TaCrSi [P$\bar{6}$2m] by r2SCAN => shear modulus 137 GPa, Young's modulus 345 GPa, Poisson ratio 0.26, calculated density 10.5 g/cc, K 240 GPa, A^U 0.32
TbS [Fm-3m] by r2SCAN => shear modulus 48.0 GPa, Young's modulus 125 GPa, Poisson ratio 0.30, calculated density 7.47 g/cc, K 104 GPa, A^U 3.5; vs expt.: density = 7.56 g/cm³ (NaCl type)
KLi4NbO5 [P-1] by r2SCAN => shear modulus 47.3 GPa, Young's modulus 117 GPa, Poisson ratio 0.24, calculated density 3.34 g/cc, K 71.8 GPa, A^U 0.53
CaPdAl$_3$ [Pnma] by r2SCAN => shear modulus 42.8 GPa, Young's modulus 109 GPa, Poisson ratio 0.27, calculated density 3.91 g/cc, K 79.4 GPa, A^U 0.32